DFT results

CrSnO4 in P21/c by r2SCAN → heat of formation -1.95 eV per atom
lanthanum titanium oxide (La₅Ti₂O₁₂) in C2/m, (112̄) face, outermost layer O, subsurface TiO₄, O and 5 La by r2SCAN → specific surface energy 0.61 J m⁻²
SrY2Si3O10 in P-1, Li on Sr's site by HSE06 (remark: further charges may be stable) → (1-/0) charge transition level above the VBM 1.04 eV, (1-/0) charge transition level below the CBM 5.78 eV
BaO₄W-II(001) surface, outermost layer O, subsurface 2 O by r2SCAN → scalar surface stress ½ Tr f (positive if tensile) 0.2 N/m
AlNO₂Zn₂ in Cmc2₁, antisite O on the N sublattice (ON) by r²SCAN with HSE06 band edges → (0/1+) charge transition level above the VBM 3.26 eV, (0/1+) charge transition level below the CBM 0.05 eV
B₆BrCs₃H₁₂Se₄ in P6₃mc, Br vacancy (VBr) by r²SCAN with HSE06 band edges → (0/1+) charge transition level above the VBM 4.18 eV, (0/1+) charge transition level below the CBM 1.44 eV
CrNbO4 in C2/m, (001) surface, ending in 2 O over Cr, from the bulk band edges by HSE06 → conduction band minimum below the vacuum level 3.27 eV
CaCuSF in P4/nmm, Cu vacancy by HSE06 → (1-/0) charge transition level above the VBM 0.11 eV, (1-/0) charge transition level below the CBM 2.79 eV
CsBC3ClF9 in P213, neutral Cl vacancy, Cl-rich by r2SCAN → unrelaxed defect formation energy 3.73 eV, Δμ_tot 1 Bohr magnetons
diamond-cubic Ge in Fd3̄m, Ga substitutional neighboring a Ga substitutional (GaGe–GaGe) by HSE06 → association energy (Ga(Ge)[1-] + Ga(Ge)[1-] → (Ga(Ge)–Ga(Ge))[2-], isolated defects minus complex) -0.53 eV
hafnium silicide (Hf₃Si) in Pm3̄m, (110) face, outermost layer 2 Hf, subsurface HfSi by r2SCAN → WF 3.69 eV
yttrium scandium nitride (YSc₅N₆) in C2/m, neutral N vacancy (VN), site 4i at 0.26 0 0.74, N-rich by r2SCAN → unrelaxed defect formation energy 3.89 eV
AsCs₃S₄ in Pnma, S vacancy (VS), site 4c at 0.21 0.25 0.75, in the growth that favours it most by r²SCAN+rVV10 with HSE06 band edges (remark: further charges may be stable; From another starting structure this defect rearranged the whole cell, so a lower form exists, its energies are upper limits, and its levels may be wrong) → formation energy ΔEf with the Fermi level at the center of the bandgap 0.18 eV
LaInₓSc₁₋ₓO₃ (x = 0.75) in Pnma, disordered solid solution by HSE06 → theoretical bandgap 4.93 eV
aluminum nitride (AlN) in P4₂/mnm, substitutional Cr on the Al site (CrAl) by HSE06 → (1+/2+) charge transition level above the VBM 0.05 eV, (1+/2+) charge transition level below the CBM 5.15 eV, (0/1+) charge transition level above the VBM 2.43 eV, (0/1+) charge transition level below the CBM 2.78 eV, (1-/0) charge transition level above the VBM 3.70 eV, (1-/0) charge transition level below the CBM 1.51 eV
NiO₃Si(110) surface in C2/c, outermost layer O, subsurface Ni and O, from the bulk band edges by r²SCAN+U → ionization energy 7.63 eV
O₄PTb in I4₁/amd, substitutional S on the O site (SO), in the growth that favours it most by r²SCAN with HSE06 band edges (remark: further charges may be stable) → E_form at the VBM (q = +4) -1.04 eV, E_form at the VBM (q = +3) -0.83 eV, E_form at the VBM (q = +2) -1.18 eV, E_form at the VBM (q = +1) 0.36 eV, E_form at the VBM (q = 0) 1.89 eV, E_form at the VBM (q = -1) 8.98 eV
SSeW in P6̄m2, substitutional Re on the W site (ReW), site 1d at 1/3 2/3 0.5 by r²SCAN+rVV10 with HSE06 band edges → (0/1+) charge transition level above the VBM 1.12 eV, (0/1+) charge transition level below the CBM 0.05 eV
ClCoTe in C2/m by r²SCAN+rVV10 → single-layer electron affinity 4.39 eV, geometric thickness of one layer (without vdW radii) 2.67 angstrom, bulk interlayer spacing 5.85 angstrom, shortest distance between atoms in adjacent layers 3.76 angstrom
CdCu₂Se₃SiTe in Cm, substitutional P on the Si site (PSi), in the growth that favours it most by r²SCAN with HSE06 band edges → formation energy ΔEf with the Fermi level at the center of the bandgap 1.67 eV
C₃NTi₄ in R3̄m, neutral C vacancy (VC), site 3a at 0 0 0, C-rich by r2SCAN → defect formation energy 0.97 eV
Ag₂BaS₄Si(010) surface in I222, outermost layer 2 S, subsurface BaAg₂Si, from the bulk band edges by HSE06 → ionization energy 5.38 eV
aluminum fluoride (AlF₃) in Pm3̄m, (100) face, outermost layer a half-occupied layer of F, subsurface AlF₂, from the bulk band edges by r2SCAN → conduction band minimum below the vacuum level 3.44 eV
ordered Hf₀.₅Zr₀.₅O₂ in Pc, substitutional W on the Hf site neighboring substitutional Ga on the Hf site (WHf–GaHf), an ordered alloy by r2SCAN (remark: some electrons of Ga_Hf–W_Hf(-4) may be the host's own; a level of Ga_Hf–W_Hf may be missing) → (4-/2-) charge transition level above the VBM 4.24 eV